Simulation summary

1. BaAl2As2O7 [R32]: diffusion Monte Carlo on cohesion (with LDA's fixed nodes) E_coh (DMC) 5.45 eV/atom
2. orthorhombic SiP [Cmc21]: diffusion Monte Carlo on cohesion (with LDA's fixed nodes) E_coh (DMC) 4.17 eV/atom
3. tellurium tetrafluoride [P212121]: diffusion Monte Carlo on cohesion (with LDA's fixed nodes) E_coh (DMC) 3.235 eV/atom
4. B2C2Ca [I4/mcm]: diffusion Monte Carlo on cohesion (with LDA's fixed nodes) E_coh (DMC) 6.23 eV/atom
5. bcc SeF6 [Im-3m]: diffusion Monte Carlo on cohesion (with LDA's fixed nodes) E_coh (DMC) 2.81 eV/atom
6. strontium magnesium fluoride [C2/c]: diffusion Monte Carlo on cohesion (with LDA's fixed nodes) E_coh (DMC) 5.11 eV/atom
7. SeO3 [Ama2]: diffusion Monte Carlo on cohesion (with LDA's fixed nodes) E_coh (DMC) 2.99 eV/atom
8. Ba2Cs2O3 [P21/c]: diffusion Monte Carlo on cohesion (with LDA's fixed nodes) E_coh (DMC) 3.85 eV/atom
9. strontium aluminate [P21]: diffusion Monte Carlo on cohesion (with LDA's fixed nodes) E_coh (DMC) 6.26 eV/atom
10. Sb2O3 [Fd-3m]: diffusion Monte Carlo on cohesion (with LDA's fixed nodes) E_coh (DMC) 4.08 eV/atom; vs experiment: Sb2O3 (phase not stated): cohesive energy 4.14 eV per atom (heats of formation)
11. LiSiB [P63mc]: diffusion Monte Carlo on cohesion (with LDA's fixed nodes) E_coh (DMC) 4.17 eV/atom
12. SrI2 [Pnma]: diffusion Monte Carlo on cohesion (with LDA's fixed nodes) E_coh (DMC) 3.48 eV/atom; vs experiment: SrI2 (Pbca): cohesive energy 3.23 eV per atom (heats of formation)
13. K4Te4Zr [P42/nmc]: diffusion Monte Carlo on cohesion (with LDA's fixed nodes) E_coh (DMC) 3.35 eV/atom
14. indium fluoride [R-3c]: diffusion Monte Carlo on cohesion (with LDA's fixed nodes) E_coh (DMC) 4.17 eV/atom; vs experiment: cohesive energy 4.31 eV per atom (heats of formation)
15. monocalcium aluminate [P21/m]: diffusion Monte Carlo on cohesion (with LDA's fixed nodes) E_coh (DMC) 6.24 eV/atom
16. Ca2OI2 [Ibam]: diffusion Monte Carlo on cohesion (with LDA's fixed nodes) E_coh (DMC) 4.13 eV/atom